Computed values

| compound | case | theory | remark | core-level N 1s binding energy (from the Fermi level, calibrated to one measured line) [eV] | core-level N 1s binding-energy shift (relative to the substrate's own line) [eV] | final-state (screening) part of the N 1s shift (relative to the substrate's own line) [eV] |
|---|---|---|---|---|---|---|
| bare TiN(100) | N atom (bonded to 2 C and Si, and to Ti of the surface) of intact adsorbed trimethyl(pyrrolidino)silane, coverage 0.86 per nm² | r2SCAN ΔSCF on r2SCAN+rVV10 geometries | its lab check passed, but had no case like this; the hole is probably overscreened in this small cell | 400.32 | 3.10 | 1.69 |